First-principles data

compound, system, method, remark, closest In-In approach in the cell [Å], closest In-O approach in the cell [Å], closest In-Zn approach in the cell [Å], closest O-O approach in the cell [Å], closest O-Zn approach in the cell [Å], closest Zn-Zn approach in the cell [Å]
InGaZnO4, "PKA on the O sublattice, layered Ga/Zn-ordered phase, axes b < a < c, first shell 1 Ga and 3 In, N = 182, 0 K, initial velocity along [-0.93 1 -0.13], 51° from the nearest neighbour bond, O atom 3.3 Å along the track at 0.7 Å impact parameter, one trajectory, recoil energy 20.6 eV", r²SCAN molecular dynamics, "may be off, as a trajectory didn't conserve energy well", 3.07, 1.62, 2.86, 1.40, 1.42, 2.28